First-principles data

Formula	Space group	System	Functional	Calculated electronic band gap [eV]
Al2Ca3As4	No. 15	(010) in-plane biaxial strain of +1.2%	PBEsol	1.0
ordered Zr2Si0.25Ge0.75	No. 89	-	TM	0.0